DFT results

orthorhombic FeTlBr3(001) surface (Pnma), slab thickness = 15.1 Å by r2SCAN => E_vac − E_CBM 3.86 eV
Cu2SiTe3 (Imm2), (100) surface, 4.2 Å film by PBEsol => E_vac − E_CBM 3.96 eV
orthorhombic Cd2MgSe3(010) surface (Imm2), slab thickness = 19.2 Å by N12 => E_vac − E_CBM 4.24 eV
cubic Tl2GeF6(110) surface (Fm-3m), slab thickness = 9.0 Å by HSEsol => E_vac − E_CBM 2.72 eV
trigonal V2RuBaO8(10-10) surface (P-3m1), slab thickness = 4.8 Å by r2SCAN+D3(BJ)-ATM => E_vac − E_CBM 5.08 eV
monoclinic Al5InAs6(100) surface (C2), slab thickness = 12.2 Å by HSEsol => E_vac − E_CBM 4.13 eV
Sr2Ag2ZrS5 (C2/m), (010) surface, 7.7 Å film by PBEsol => E_vac − E_CBM 3.60 eV
TlCdAsBr6 (P312), (11-20) surface, 3.5 Å film by PBEsol => E_vac − E_CBM 4.24 eV
trigonal SnLiRbCl6(11-20) surface (P312), slab thickness = 13.0 Å by HSE12 => E_vac − E_CBM 4.39 eV
monoclinic ordered GeS0.5Te0.5(100) surface (P21/m), slab thickness = 5.8 Å by HSEsol+SOC (remark: doubtful: the cell's symmetry or starting geometry may have kept it from a lower structure) => E_vac − E_CBM 3.30 eV
monoclinic ordered HfSe1.25Te0.75 (Pm), nanosheet, 1-layer by TM => E_vac − E_CBM 4.91 eV
ordered Mg0.2Cd0.8O, (001) surface slab, ca. 9 Å thick by HSE12s (remark: doubtful: this k-mesh is coarse for a metal) => E_vac − E_CBM 3.74 eV